DFT results

We ran r2SCAN+U on InVO3 (space group Pcca) (remark: the magnetic order is undecided) and found that its maximum magnetic moment on an individual atom is 1.58 Bohr magnetons, its volume magnetization μ0M is 0.40 T and its ferromagnetic stabilization energy relative to the lowest competing magnetic order is 0.0 meV per magnetic atom.

When SrMgFe4O8 (space group P63/mcm, #193) is calculated with HSE06, the maximum magnetic moment on an individual atom is 3.67 Bohr magnetons, the volume magnetization μ0M is 0.00 T and the ferromagnetic stabilization energy relative to the lowest competing magnetic order is -326 meV per magnetic atom.

When Y2Ge (space group I4/mmm, #139) is calculated with r²SCAN (remark: the magnetic order is undecided), the maximum magnetic moment on an individual atom is 0.12 Bohr magnetons, the volume magnetization μ0M is 0.07 T, the abs(P(EF)) is 18 % and the ferromagnetic stabilization energy relative to the lowest competing magnetic order is 2 meV per magnetic atom.

When Cd3IrO6 (space group R-3, #148) is calculated with r²SCAN, the maximum magnetic moment on an individual atom is 1.12 Bohr magnetons, the volume magnetization μ0M is 0.00 T and the ferromagnetic stabilization energy relative to the lowest competing magnetic order is -71 meV per magnetic atom.